First-principles data

At the r2SCAN + SOC level, K2U3O8(TeO3)2 [P-1] shows a r2SCAN gap with the coupling of 1.89 eV. At the r2SCAN+U level, orthorhombic TlAcMn₂O₆ [Imm2] shows a plasma frequency of 3.24 eV, a rms Fermi velocity of 5.23 ×10⁵ m/s, a resistivity times mean free path of 25.6 ×10⁻¹⁶ Ω m², a lowest plasma frequency of 2.86 eV, a highest plasma frequency of 3.49 eV and a resistivity times mean free path along best axis of 22.6 ×10⁻¹⁶ Ω m².